{"formula": "Br3CaNa", "sg": "No. 148", "xc": "r2SCAN+rVV10", "formation energy per atom [eV per atom]": -2.09}